compound  system  method  quadrupole coupling eQVzz/h of ²⁷Al [MHz]  net spin on the atom (in its Voronoi cell) [electrons]
α-alumina  V_O–Y_Al pair, charge +1, spin 1/2, about C1 symmetry, nucleus: Al with 5 O at 1.82 to 1.95 Å, with the most spin  PBEsol on HSE06 geometries  3.53  0.232